First-principles data

formula	case	functional	remark	result
an extra O atom in amorphous Ti60Ni40	mean over cells, without zero-point energy	RPBE on rescaled r2SCAN geometries	not checked against measurements; a learned potential made the glass	solution energy E_sol at the lowest-energy site (per atom, referenced to triplet O2 gas) -4.95 eV
an extra B atom in amorphous TiN	in one cell, at the most stable site, with nearby atoms N 1.48, Ti 2.23, Ti 2.43, Ti 2.44, Ti 2.48, Ti 2.58, Ti 2.63, Ti 2.67, Ti 2.83 Å away, without zero-point energy	RPBE on rescaled r2SCAN geometries	not checked against measurements; a learned potential made the glass	minimum solution energy over sites, per atom, relative to α-rhombohedral B -0.22 eV